First-principles data

Q: What does DD-RSH-CAM give for vanadium (V, which isn't a vacancy) on In's site in InAl7N8 (space group Cm) (an ordered alloy)?
A: The shortest V–N separation, defect charge +2 is 1.80 angstrom, the V off-site displacement, q = +2 is 0.02 angstrom, the shortest V–N separation, defect charge +1 is 1.86 angstrom, the V off-site displacement, q = +1 is 0.04 angstrom, the shortest V–N separation, defect charge 0 is 1.95 angstrom and the V off-site displacement, q = 0 is 0.04 angstrom.